DFT results

crystal	space group	system	theory	remark	result
2H-MoSe2	P63/mmc	B on Se's site	r²SCAN+rVV10 with HSE06 band edges	-	maximum stable charge state 0.00 e; lowest stable charge state -1 e
diamond cubic elemental silicon	-	substitutional barium impurity (Ba_Si)	r²SCAN with HSE06 band edges	a further charge may be stable	maximum stable charge state 1 e; lowest stable charge state -1 e
w-aluminium nitride	-	aluminum-site chromium (Cr_Al)	r²SCAN with HSE06 band edges	a charge may not be stable; this method missed its lab check	maximum stable charge state 3 e
tungstenite (tungsten(IV) sulfide)	P63/mmc	tungsten-site ruthenium (Ru_W)	DD-RSH-CAM	-	maximum stable charge state 1 e
HfZrO4	P21	C on Hf's site, an ordered alloy	hybrid DFT (HSE06)	the carriers may be the host's own; a charge may not be stable; a further charge may be stable	maximum stable charge state 4 e
monoclinic InAl7N8	Cm	aluminum-site zirconium (Zr_Al), alloy with ordered site occupancy, 4b crystallographic site with 4 adjacent nitrogen atoms, 1.90 Å away on average	r²SCAN with HSE06 band edges	a further charge may be stable; this method missed its lab check	maximum stable charge state 1 e; lowest stable charge state 0.00 e
monoclinic ZrO2	P21/c	K on Zr's site	r²SCAN with HSE06 band edges	the carriers may be the host's own; a charge may not be stable	maximum stable charge state 1 e
monoclinic gallium sesquioxide	-	gallium-site rhodium (Rh_Ga), 4i lattice site, nearest-neighbour shell of 6 O atoms, mean separation 2.00 Å	DD-RSH-CAM	the carriers may be the host's own; a charge may not be stable	maximum stable charge state 2 e
hexagonal boron nitride	-	nickel interstitial defect (Ni_i)	hybrid DFT (HSE06)	a lower state may be missing; this method missed its lab check	maximum stable charge state 2 e
o-hafnium(IV) oxide	Pca21	hafnium-site carbon (C_Hf)	hybrid DFT (HSE06)	a further charge may be stable; the carriers may be the host's own; a charge may not be stable	maximum stable charge state 4 e
3C-carborundum	F-43m	silicon-site nickel (Ni_Si)	DD-RSH-CAM	this method missed its lab check	maximum stable charge state 1 e; lowest stable charge state -2 e
sphalerite zinc telluride	-	zinc-site nickel (Ni_Zn)	hybrid DFT (HSE06)	this method missed its lab check	maximum stable charge state 0.00 e; lowest stable charge state -1 e
zircon-type ZrSiO4	-	potassium interstitial defect (K_i)	r²SCAN with HSE06 band edges	a lower state may be missing; the carriers may be the host's own; a further charge may be stable	maximum stable charge state 1 e; lowest stable charge state 0.00 e
α-GeTe	R3m	interstitial Co	r²SCAN+rVV10 with HSE06 band edges	a lower state may be missing; a further charge may be stable; this method missed its lab check	maximum stable charge state 1 e; lowest stable charge state -1 e
cadmoselite (cadmium(II) selenide)	-	cadmium-site tin (Sn_Cd)	DD-RSH-CAM	a further charge may be stable	maximum stable charge state 2 e; lowest stable charge state 0.00 e
molybdenite (moly disulfide)	P63/mmc	molybdenum-site vanadium	hybrid DFT (HSE06)	this method missed its lab check	maximum stable charge state 0.00 e; lowest stable charge state -1 e
CdI2-type hafnium(IV) sulfide	-	aluminum interstitial defect (Al_i)	r²SCAN+rVV10 with HSE06 band edges	a further charge may be stable; a lower state may be missing	maximum stable charge state 3 e; lowest stable charge state 0.00 e
A-lanthanum sesquioxide	-	tantalum interstitial defect (Ta_i)	hybrid DFT (HSE06)	a lower state may be missing; a further charge may be stable; this method missed its lab check	maximum stable charge state 5 e; lowest stable charge state 0.00 e
zinc-blende indium monophosphide	F-43m	tantalum interstitial defect (Ta_i)	DD-RSH-CAM	a lower state may be missing; a charge may not be stable; this method missed its lab check	maximum stable charge state 5 e
Ta3N5	Cmcm	interstitial Mo	r²SCAN with HSE06 band edges	a lower state may be missing; a further charge may be stable	maximum stable charge state 6 e; lowest stable charge state 0.00 e
α-quartz SiO2	P3221	Sb on Si's site	DD-RSH-CAM	this method missed its lab check	maximum stable charge state 1 e; lowest stable charge state -3 e
wurtzite BeO	P63mc	Ta on Be's site	DD-RSH-CAM	-	maximum stable charge state 3 e
monoclinic diarsenic triselenide (As2Se3)	C2/m	silicon interstitial defect (Si_i)	hybrid DFT (HSE06)	a further charge may be stable; a charge may not be stable; a lower state may be missing; this method missed its lab check	maximum stable charge state 4 e
wurtzite CdS	P63mc	interstitial Ni	DD-RSH-CAM	a lower state may be missing; a further charge may be stable; this method missed its lab check	maximum stable charge state 2 e; lowest stable charge state 0.00 e